Within TM, CoRh3Cu4Al8 (space group Imm2) (remark: doubtful: it includes the strain energy of another functional's geometry) is found to have an E_mix (ref. RhCuAl2 and CoCuAl2, both Cmme) of 4.653 meV per atom.